HSE12s predicts that GdVO$_4$(100) (I4$_1$/amd, no. 141) (3.6 Å thick film) has a magnetic moment of 1.17 μ_B/atom. DFT (PBEsol) gives Co3AuSn2 (P-3m1) a magnetic moment of 0.31 μ_B/atom. HSE06 hybrid DFT predicts that MnFeSn$_4$(100) (I422, no. 97) (6.5 Å thick film) has a magnetic moment of 0.87 μ_B/atom. DFT (PBEsol) predicts that the KH₂NiPO₅ (1 0 0) surface (Pmn2₁) (11.0 Å thick film) has a magnetic moment of 0.20 μ_B/atom. HSE06 hybrid DFT gives the (11-20) surface of Co3Cu (R-3m) (6.1 Å film) (remark: doubtful: the cells may be in different spin or electronic states, so their differences needn't come from the stated change) a magnetic moment of 1.46 μ_B/atom. OFR2 predicts that MnPd$_2$O$_6$ (P$\bar{3}$1m, no. 162) has a magnetic moment of 0.33 μ_B/atom. v2-sregTM gives CrTaC$_2$ (P4/mmm, no. 123) a magnetic moment of 0.58 μ_B/atom. rev-vdW-DF2 predicts that tolbachite (CuCl$_2$) (C2/m, no. 12) has a magnetic moment of 0.31 μ_B/atom. optPBE-vdW predicts that ErH₃O₃ (P6₃/m) (remark: not the ground state) has a magnetic moment of 0.43 μ_B/atom. r2SCAN meta-GGA predicts that MnNi$_2$Ga$_3$(110) (P4/mmm, no. 123) (5.8 Å thick film) has a magnetic moment of 0.61 μ_B/atom. DFT-LDA gives MnNi$_2$S$_6$ (C2/m, no. 12) a magnetic moment of 0.31 μ_B/atom. r2SCAN meta-GGA predicts that a (010) film of SrRuSi$_2$ (roughly 8 angstroms thick, using the ordered phase's crystallographic axes, outermost ruthenium atoms replaced by iron) has a magnetic moment of 0.25 μ_B/atom. r2SCAN meta-GGA gives InMnVF$_6$(11$\bar{2}$0) (P312, no. 149) (11.0 Å thick film) a magnetic moment of 0.78 μ_B/atom. DFT (PBEsol) predicts that MoGe$_2$O$_6$ (C2/c, no. 15) has a magnetic moment of 0.22 μ_B/atom. DFT (PBEsol) predicts that LaPdMnGe$_2$ (I$\bar{4}$m2, no. 119) has a magnetic moment of 0.73 μ_B/atom. HSE06 hybrid DFT gives FePt$_2$(11$\bar{2}$0) (P6$_3$/mmc, no. 194) (8.6 Å thick film) a magnetic moment of 1.41 μ_B/atom. DFT (PBEsol) gives the (010) surface of Ru2Co3Ni2 (Cm) (8.9 Å film) (remark: doubtful) a magnetic moment of 0.66 μ_B/atom. HSE06 hybrid DFT predicts that a (100) film of Pd$_8$Au$_3$ (approx. thickness: 8 Å, orientation: {510} (parent cubic basis), substitution: Ni for outermost Pd) has a magnetic moment of 0.28 μ_B/atom. HSE06 hybrid DFT gives Fe$_2$Ir(100) (C2/m, no. 12) (12.5 Å thick film) a magnetic moment of 2.44 μ_B/atom. PBEsol+U predicts that PrTlTe$_2$ (R$\bar{3}$m, no. 166) has a magnetic moment of 0.55 μ_B/atom. vdW-DF-cx gives CaCo$_2$As$_2$(101) (I4/mmm, no. 139) (11.0 Å thick film) a magnetic moment of 0.04 μ_B/atom. HSE06 hybrid DFT gives the (100) surface of GdCuO3 (Pnma) (6.2 Å film) a magnetic moment of 1.40 μ_B/atom. PBEsol+SOC gives Ni$_2$MnGa(100) (I4/mmm, no. 139) (3.7 Å thick film) a magnetic moment of 1.13 μ_B/atom. MS1 predicts that the (100) surface of LaFeCN (P4/nmm) (5.4 Å film) has a magnetic moment of 0.54 μ_B/atom.